First-principles data

Cd<sub>2</sub>Sn<sub>2</sub>MgS<sub>5</sub> (Imm2), +1.6% biaxial strain in the (010) plane, other dimensions held; PET-OMat-S (machine-learned potential); total energy per atom referenced to zero strain: 4.918 meV per atom; average in-plane stress (σ<sub>xx</sub> + σ<sub>yy</sub>)/2 (tensile > 0): 2.132 GPa